First-principles data

With HSE06 hybrid DFT, we obtain for SrAgSn [P63/mmc] (remark: doubtful) an electronic DOS in a window of about ±0.2 eV centered on the Fermi energy of 0.356 states/eV per atom. Calculations on SrZrPt2 [P4/mmm] with MS0 yield an electronic DOS in a window of about ±0.2 eV centered on the Fermi energy of 0.557 states/eV per atom. With HSE06 hybrid DFT, we obtain for HfCoNiSi₃ (hafnium cobalt nickel silicide) [R3m] ((0001) in-plane biaxial strain of +1%) an electronic DOS in a window of about ±0.2 eV centered on the Fermi energy of 0.263 states/eV per atom, an energy difference ΔE with respect to the unstrained lattice of 2.568 meV/atom and a mean in-plane stress (negative in compression) of 2.852 GPa. With r2SCAN meta-GGA, we obtain for intermetallic Ru₅Ni [P6̄m2] (+1.2% uniaxial deformation along [11̄00]) an electronic DOS in a window of about ±0.2 eV centered on the Fermi energy of 0.922 states/eV per atom, an energy difference ΔE with respect to the unstrained lattice of 2.587 meV/atom and a uniaxial stress (tension positive) of 5.295 GPa.